Computed values

1. a-InGaZnO4 at a low density of 4.75 g/cm³, In atom (neighbours O at 2.08, 2.09, 2.10, 2.20 and 2.27 Å; nearest metal Zn at 3.04 Å; 4.8 Å from the defect) at an O vacancy holding one H (charge 0; as H on metal; the missing O was bonded to 2 In and 1 Ga; nearest metals Ga at 1.8 Å, In at 2.3 Å, Zn at 2.9 Å, In at 3.0 Å and Ga at 3.1 Å): DFT-r2SCAN (remark: a learned potential made the glass; this form is never the stable one in HSE06) s-projected atomic spin population (PAW sphere) 0.007 electrons, p spin population ρp inside the atom's PAW sphere 0.003 electrons, d-orbital spin population in the atom's PAW sphere 0.000 electrons